Within RPBE, interstitial C at the asymmetric 52.2° grain boundary (3 -4 0)/(2 -11 10) (Σ75) in CsCl-type RuAl (site ranked 2 of 125 from the most stable by a learned potential, 0.75 solute atoms per nm²) (remark: not checked against measurements) is found to have an energy of segregation from the most favourable site in bulk RuAl (negative if exothermic) of -1.37 eV.